yttrium and phosphorus co-doped tetragonal-phase Hf$_{0.5}$Zr$_{0.5}$O$_{2}$ (P42/nmc), at 6.25% and 6.25% of cation sites, respectively, cell and ions relaxed to zero stress, single Hf$_{14}$Zr$_{14}$Y$_{2}$P$_{2}$O$_{64}$ SQS cell
functional: DFT-HSE06
remark: not checked against measurements; the tetragonal cell is distorted, and is tetragonal only on average
computed E$_{gap}$ (counting any defect levels): 5.80 eV

Ge-Ge bond oxidation of GeH(GeH$_{3}$)$_{2}$-GeH$_{3}$ (germanium cluster model) by H$_{2}$O$_{2}$ with HF in aqueous solution, 3 extra explicit H2O, preassociated etchant at 1 mol/L, concerted oxidation
functional: ωB97M-V/SMD//B3LYP-D4
remark: this method missed its lab check
electronic energy ΔE of the prereaction complex referenced to the free reactants: -29.3 kJ/mol
ΔE$_{elec}$ of the product complex vs. separated reactants: -385.3 kJ/mol

monoclinic HfO2 (P21/c), Ba on Hf's site next to Ti on Hf's site, charge -3, spin 1/2, about C1 symmetry, nucleus: Ba with 8 O at 2.39 to 3.37 Å, part of the defect, 3.64 Å from the atom with the most spin
functional: PBEsol on HSE06 geometries
remark: the isotropic part lacks core polarization
isotropic ¹³⁷Ba hyperfine coupling a: -2.13 MHz
anisotropic ¹³⁷Ba hyperfine parameter b (A∥ = a + 2b): -0.51 MHz

V_O in amorphous In-Ge-O (In:Ge = 5:1 at. ratio), O environment 2In + 1Ge, 6-site mean
functional: DFT-HSE06
remark: a learned potential made the glass; probably too shallow; leaves out levels buried in the valence band; some of its traps are shallow in r2SCAN, and may ionise in a larger cell
occupied Kohn–Sham defect level relative to the CBM, q = 0: -1.43 eV

ferroelectric LiTaO3 (R3c), Ni on Ta's site, in the growth that favours it most, with chemical potentials relative to the elements of -1.31 eV for Ni and -8.51 eV for Ta
functional: r2SCAN with HSE06 band edges
remark: not checked against measurements
formation energy in the -3 charge state with the Fermi level at the valence band maximum: 9.63 eV
midgap formation energy: 1.48 eV

gaseous NiH(SH)Cl2
functional: PW6B95-D3(BJ)//ωB97X-D3(BJ)
remark: spin-contaminated; a species has a lower, rearranged form
ΔE(singlet → triplet): 0.6 kJ/mol

a single Mo adatom at an A step (with a square microfacet) of Al(111)
functional: DFT-PBEsol
remark: a lower site may have been missed; the adatom is metastable, as it's lower once it enters or rearranges the surface
adatom energy at the step bottom relative to the terrace: -1.596 eV

amorphous In-Ga oxide (In:Ga = 3:1), O atom (bonded to 3 In and 1 Ga; 2.75 Å from the defect) at interstitial H (charge +1; as a hydroxyl; nearest metals In at 2.6 Å, Ga at 2.6 Å, Ga at 2.7 Å, In at 2.9 Å and In at 2.9 Å)
functional: LAK on r2SCAN geometries
remark: such values missed their lab check; a learned potential made the glass
¹⁷O NMR quadrupolar coupling parameter C_Q: 2.71 MHz

the reaction Ir(acac)(CO)2* → Ir(acac)(CO)* + CO* on Ir(211) precovered with 6.6 CH3 per nm², 1.82 nm² cell, acac: acetylacetonate
functional: harmonic transition-state theory on r2SCAN+rVV10//rev-vdW-DF2
remark: the same calculation in rev-vdW-DF2 missed its lab check on clean surfaces' barriers; may be too fast, as any rise to the separated fragments isn't counted
200 °C forward rate constant, log10(k/s⁻¹): 12.1
300 °C forward rate constant, log10(k/s⁻¹): 12.3
400 °C forward rate constant, log10(k/s⁻¹): 12.3
base-10 logarithm of the reaction probability per incident gas molecule at 300 °C, if not blocked by the layer: 0.0

amorphous multicomponent oxide with In, Ga and Zn cations in a mole ratio of 1:4:1, O atom (bonded to 1 In and 2 Ga; to 2 In and 2 Ga without the defect; 2.36 Å from the defect) at interstitial H (charge -1; as a hydroxyl; nearest metals Ga at 2.5 Å, Zn at 2.7 Å, In at 2.7 Å, Ga at 3.0 Å and In at 3.0 Å)
functional: DFT-r2SCAN
remark: not checked against measurements; a learned potential made the glass; it may ionize in a larger cell; metals trap two of the electrons, and in HSE06 such forms are almost never as stable as charge +1; includes a lasting rearrangement of the glass; without the cell's charged background, about 0.2 eV higher per unit of positive charge; with the core hole its sign may differ
initial-state ΔBE(O 1s) vs. the O mean in the defect-free film: 0.02 eV
initial-state chemical shift of the O 1s XPS binding energy from the same atom's defect-free value: -0.66 eV

amorphous InGaO_x (In/Ga = 2/1), In atom (neighbours O at 2.09, 2.16, 2.16, 2.30 and 2.33 Å; H at 1.80 Å; nearest metal Ga at 3.06 Å; 1.8 Å from the defect) at an O vacancy holding one H (charge -1; as H on metal; the missing O was bonded to 2 In and 2 Ga; nearest metals In at 1.9 Å, Ga at 2.1 Å, In at 2.2 Å, Ga at 2.3 Å and Ga at 3.4 Å)
functional: DFT-r2SCAN
remark: such values missed their lab check, which had only other elements; a learned potential made the glass; it may ionize in a larger cell; metals trap two of the electrons, and in HSE06 such forms are almost never as stable as charge +1; includes a lasting rearrangement of the glass
¹¹⁵In C_Q: -279 MHz
asymmetry η$_{Q}$ of the quadrupole coupling tensor: 0.46

the gas-phase dissociation SiMe2F(NHSiMe3) → SiMeF(NHSiMe3) + CH3
functional: CCSD(T)//ωB97X-D3(BJ)
remark: not checked against measurements
energy required to break the bond at T = 0 K: 4.09 eV

HfZrO4 (Pc), Sc on Hf's site next to Sc on Hf's site, an ordered alloy, in its lowest form at each charge
functional: DFT-r2SCAN
remark: the pair may not be bound; not checked against measurements
V$_{rel}$ (q = -2, E$_{F}$ = VBM): 2.4 Å³
charge-state -2 relaxation volume, Fermi level pinned to the conduction band edge: -1.8 Å³
rate of change of the formation energy with equibiaxial tensile strain in (001), charge -2, Fermi level at the top of the valence band: -13 meV/%
linear coefficient of E$_{f}$(ε) for uniaxial stress in the [100] direction, ε > 0 in tension, charge state -2, ε$_{F}$ at the VBM: 41 meV/%

molybdenum phosphide (P$\bar{6}$m2, hexagonal), migration of the Zn interstitial
functional: PBEsol on r2SCAN geometries
remark: not checked against measurements
migration energy for three-dimensional diffusion: 1.54 eV
highest saddle-point energy along the Zn diffusion path relative to bulk Zn: 6.10 eV

amorphous In-Ga oxide (In:Ga = 1:2), Ga atom (bonded to 4 O; 2.89 Å from the defect) at interstitial H (charge -1; as H on metal; nearest metals Ga at 1.6 Å, Ga at 2.0 Å, Ga at 2.9 Å, Ga at 3.0 Å and In at 3.1 Å)
functional: DFT-r2SCAN
remark: such values missed their lab check; a learned potential made the glass; usually not the lowest form at this charge
nuclear quadrupole coupling constant C_Q of ⁷¹Ga: 14.1 MHz
asymmetry η$_{Q}$ of the quadrupole coupling tensor: 0.86

Al$_{2}$O$_{3}$(1$\bar{1}$02) (α phase, clean surface), ordered monolayer of the sulfonic acid C4H10O3S (R-SO3H → RSO3* + H*, R = butyl, H* on a surface anion), grafting density 4.11 molecules/nm², 1 per simulation cell
functional: rev-vdW-DF2
remark: this kind of calculation missed its lab check; such changes were mostly too negative
ΔWF upon coating (vacuum-level offset, band bending not included): -1.16 eV

V_O+H near the interface of the Hf$_{0.5}$Zr$_{0.5}$O$_{2}$/SiO$_{2}$/Si(001) stack, 0.1 Å into a-Hf$_{0.5}$Zr$_{0.5}$O$_{2}$ from interface 2 (first SiO$_{2}$-Hf$_{0.5}$Zr$_{0.5}$O$_{2}$ interface)
functional: DFT-r2SCAN
remark: one site in one model; the defect moves or rebonds away from this site; includes a wider rearrangement of the stack; a lower structure may be missing; not checked against measurements
E$_{bind}$ (isolated H atom reference, E$_{F}$ = E$_{V}$ + E$_{g}$/2 of Si, > 0 if bound): 1.96 eV

hydroxylated (101) surface of α-cristobalite SiO$_{2}$, 4.9 OH nm⁻², all single silanols, reaction O-Mn(EtCp)* + NH3 → O-Mn(NH2)* + EtCpH (co-reactant's ligand exchange; following O-H* + Mn(EtCp)2 → O-Mn(EtCp)* + EtCpH; the grafted Mn is bonded to one O and one OH of the surface), 1.63 nm² surface cell
functional: transition-state theory on rev-vdW-DF2//r2SCAN+rVV10
remark: r2SCAN+rVV10 missed its lab check on barriers; a lower path may exist
log₁₀ of the first-order rate constant for reaction from the adsorbed state, in s⁻¹, at 300 °C: 2.1
log₁₀ of the first-order rate constant for reaction from the adsorbed state, in s⁻¹, at 400 °C: 3.6

gaseous NbC13H31O5 in the saturated vapor over solid Nb2(OiPr)8(OMe)2, hypothetical P$\bar{1}$ molecular crystal with the packing of its Ta counterpart, primitive cell with Z = 1
functional: PBE0-D4//rev-vdW-DF2
remark: the same calculation in rev-vdW-DF2 missed its lab check on differences between like compounds; melting and decomposition are ignored; this method overstates metal-organics' vapor pressures, on average over tenfold; a very soft mode may overstate the entropy and pressure
mole fraction at the temperature giving a vapor pressure of 1 Torr: 0.91

clean Ta(110), N atom (in NH2; bonded to 2 H, and to 3 Ta of the surface) of the adsorbed product of the step NH3 → NH2* + H* (NH3 dissociates at a bond to H), surface coverage 0.81 nm⁻²
functional: r2SCAN+rVV10
remark: the product may have lower forms
minimum N–H bond length: 1.02 Å
maximum N–H bond length: 1.04 Å
length of the shortest bond from nitrogen to surface tantalum: 2.20 Å
distance from N to the farthest surface Ta atom bonded to it: 2.45 Å
vertical offset Δz from the highest non-H atom of the pre-adsorption surface: 1.5 Å

gas-phase oxidative addition Ir(hfac)(CO)2 + N2H4 → Ir(hfac)(NH2)2(CO)2, hfac: hexafluoroacetylacetonate
functional: PBE0-D3(BJ)//ωB97X-D3(BJ)
remark: the same calculation in ωB97M-V missed its lab check on activation energies; spin-contaminated
enthalpic barrier at 298 K from infinitely separated reactants along the singlet reaction path: 172.1 kJ/mol

parallel bilayer of CdCl2 on SnSe2 with its upper layer shifted 5/6 of the cell's long diagonal from AbC CaB stacking, in-plane positions lettered from the bottom up, anions as capitals, layers strained to match, AbC AbC corresponds to 1/3
functional: r2SCAN+rVV10
remark: not checked against measurements
bilayer energy minus that of the AbC AbC stacking sequence: 39.63 meV per unit cell
vertical distance between the nearest atomic planes of adjacent layers: 3.521 Å
electrostatic potential difference (vacuum above minus vacuum below): 42.3 mV

MgZnO$_{2}$ in space group Pmc2₁ doped to 2.6×10²¹ cm⁻³ with H on the O sublattice (6.25% of sites), ordered alloy, periodic array of neutral dopants, site beside 2 Mg and 2 Zn, at the undoped r2SCAN lattice, site symmetry m, no spin-orbit coupling
functional: LAK on r2SCAN geometries
remark: the same calculation in HSE06 missed its lab check; another form is close in energy, and other methods may prefer it
optical effective mass of electrons m*$_{opt}$: 0.719 m_e
ω$_{p}$ (unscreened): 2.25 eV

Si$_{3}$H$_{8}$ on Si-terminated tetragonal MoSi$_{2}$(112) with 14.5 preadsorbed F atoms per nm², surface cell area 1.24 nm²
functional: rev-vdW-DF2
remark: the surface itself rearranges; the layer rearranges into a lower form than its reference; may include a further rebuilding of the surface
net atoms-in-molecules (AIM) charge of the adsorbate: 0.12 e
adsorption-induced work function shift Δφ: -0.34 eV
highest unscaled harmonic adsorbate frequency ω$_{max}$: 2179 cm-1

the aqueous cleavage of the Si-O bond of Si(CH3)(OH)2-OSi(OH)3 (a cluster model of a low-k organosilicate) by HF2⁻ with NH4⁺, 3 further explicit waters, etchant at 1 mol/L, its parts already together, an alternative to the lowest path found, associative path
functional: r2SCAN-D4/SMD//B3LYP-D4
remark: this method missed its lab check
overall free-energy barrier ΔG‡ (25 °C, largest climb from the reactants or any earlier minimum): 54.6 kJ/mol

bulk CdTe (F-43m) in which 3.12% of the cadmium sites are occupied by lithium (impurity density 4.5×10²⁰ cm⁻³), periodic dopant array, charge state q = 0, cell fixed to the undoped r2SCAN+rVV10 lattice, no SOC
functional: TASK on r2SCAN geometries
remark: not checked against measurements
dopant-induced VB edge shift (host-core reference): 0.029 eV
retained spectral weight at the valence band maximum (VBM): 99 %
lithium character of the valence band edge: 0.2 %
E$_{C}$(doped) − E$_{C}$(undoped) with the host cores aligned: 0.095 eV
retained spectral weight at the conduction band minimum (CBM): 97 %
lithium character of the conduction band edge: 0.2 %

amorphous In-Ga-Zn oxide (In:Ga:Zn = 2:1:3), O atom (of a hydroxyl; neighbours Zn at 2.07 Å (which has 5 O), In at 2.23 Å (6 O), In at 2.30 Å (6 O); H at 0.986 Å; 0.99 Å from the defect) at interstitial H (charge +1; as a hydroxyl; nearest metals In at 2.3 Å, Zn at 2.5 Å, In at 2.6 Å, Zn at 3.0 Å and In at 3.1 Å), 1 eV broadening, energy scale calibrated to ZnO's measured peak
functional: LAK with a full core hole on r2SCAN geometries
remark: not checked against measurements; a learned potential made the glass
absolute height of the 1st of 2 peaks in the oxygen K-edge absorption spectrum: 1.53 Mb
peak absorption cross section at the oxygen K edge (2nd peak out of 2): 1.08 Mb

cassiterite (tin dioxide), complex of an In dopant on a Sn site and the H interstitial ($\mathrm{In_{Sn}}$–$\mathrm{H_{i}}$), charge +1, spin 1/2, about C1 symmetry, nucleus: Sn with 6 O at 2.05 to 2.08 Å, 4.8 Å from the atom with the most spin
functional: r2SCAN on HSE06 geometries
net spin within the atom's Voronoi cell: 0.000 electrons

fluorinated β-Ga2O3(010), with 11.6 F per nm², ligand transfer F* + SiCl2(CH3)2 → Cl* + SiFCl(CH3)2, which hands Cl to a top Ga atom (originally bonded to 3 F and 2 O), 1.37 nm² cell
functional: RPBE//r2SCAN+rVV10
remark: not checked against measurements; the surface is metastable, as it has a lower form
reactant adsorption energy before reaction (negative means binding): 0.28 eV
ΔE$_{rxn}$ (separated reactants → adsorbed products, before desorption): 0.04 eV

AlIr (Pm$\bar{3}$m, cubic), vacancy-assisted Ti migration, on the Al sublattice, in a pair with one Al vacancy
functional: DFT-r2SCAN
Bader charge of Ti in the lowest-energy configuration: 1.62 e
μ(Ti) in the lowest-energy state: 0 Bohr magnetons
relaxation volume Ω$_{rel}$ of the lowest-energy state: -4.0 Å³
nearest titanium-iridium separation in the lowest-energy state: 2.58 Å
nearest titanium-aluminum separation in the lowest-energy state: 2.99 Å

adsorbed cyclo[C(CHCH$_{2}$)CHCHCHCH] on Ni–Si-terminated NiSi(010) (lattice setting b < a < c)
functional: RPBE//rev-vdW-DF2
remark: the same calculation in rev-vdW-DF2 missed its lab check
ΔE$_{f}$ [CH$_{4}$(g)/H$_{2}$(g) reference]: 8.00 eV

CuAl2 (I4/mcm), free-standing 1.12 nm thick (101) film, 18 atomic layers, both faces Al-terminated and cut 0.34 Å above the next Cu layer, with 4.3 H atoms/nm² adsorbed in an ordered layer on the top face
functional: PBEsol on rescaled r2SCAN geometries
remark: not checked against measurements; for the clean film: partly reconstructed from the ideal cut
energy of adsorption per hydrogen atom from 1/2 H$_{2}$, negative when bound, neglecting zero-point vibrations: -0.39 eV